At the EAM (force field) level, the (11-20) surface plane of trigonal Co3Ni2Pd in P3m1, trigonal (3.8 Å thick) shows a surface energy of 2.06 J/m2.
At the DFT (PBEsol) level, the (001) surface plane of orthorhombic Ag2In in Pnma, orthorhombic (13.2 Å thick) shows a surface energy of 0.95 J/m2.
According to HSE06 hybrid DFT, the (11-20) surface plane of hexagonal CN2VW2 in P-6m2, hexagonal (5.7 Å thick) (remark: doubtful: it includes the strain energy of another functional's geometry) has a surface energy of 3.46 J/m2.
At the r2SCAN+SOC level, the (10-10) surface plane of rhombohedral Ga2RuSc4Zn in R-3m, rhombohedral (6.7 Å thick) (remark: doubtful: it includes the strain energy of another functional's geometry) shows a surface energy of 1.65 J/m2.
At the HSE12s level, the (10-10) surface plane of hexagonal pentacopper silicide (Cu5Si) in P-62m, hexagonal (3.8 Å thick) (remark: doubtful: it includes the strain energy of another functional's geometry) shows a surface energy of 1.30 J/m2.
At the HSE06 hybrid DFT level, the (10-10) surface of Nb2CoAl3 in P63/mmc (4.4 Å film) (remark: doubtful: it includes the strain energy of another functional's geometry) shows a surface energy of 1.97 J/m2.
At the DFT-LDA level, the (11-20) surface plane of rhombohedral potassium sulfhydrate (KHS) in R3m, rhombohedral (7.4 Å thick) (remark: doubtful: it includes the strain energy of another functional's geometry) shows a surface energy of 0.28 J/m2.
At the DFT (PBEsol) level, the (001) surface plane of perovskite O3RuY (7.7 Å thick) (remark: doubtful) shows a surface energy of 1.74 J/m2.
According to HSEsol, the (11-20) surface plane of trigonal KLi2LuSb2 in P-3m1, trigonal (11.5 Å thick) (remark: doubtful: it includes the strain energy of another functional's geometry) has a surface energy of 0.54 J/m2.
According to optB88-vdW, the (10-10) surface of CrRh5 in P-62m (16.0 Å film) (remark: doubtful: it includes the strain energy of another functional's geometry) has a surface energy of 2.88 J/m2.
At the r2SCAN meta-GGA level, the (100) surface of YRu2CP in Cmcm (7.5 Å film) shows a surface energy of 2.21 J/m2.
At the PET-OMAD-S (machine-learned potential) level, the (100) surface plane of tetragonal Ag3AlLa in I4mm, tetragonal (8.6 Å thick) shows a surface energy of 0.96 J/m2.
According to r2SCAN meta-GGA, the (110) surface plane of tetragonal Mn5Ta4Ti in P4/mmm, tetragonal (8.5 Å thick) (remark: doubtful) has a surface energy of 2.72 J/m2.
According to r2SCAN+D3(BJ), the (110) surface plane of CsCl-type caesium hydride (7.9 Å thick) (remark: doubtful: it includes the strain energy of another functional's geometry) has a surface energy of 0.26 J/m2.
At the DFT (PBEsol) level, the (10-10) surface plane of trigonal HfN2Ta in P-3m1, trigonal (10.3 Å thick) shows a surface energy of 0.54 J/m2.
According to optB88-vdW, the (001) surface plane of monoclinic NNbTa in P2_1/m, monoclinic (10.8 Å thick) has a surface energy of 3.14 J/m2.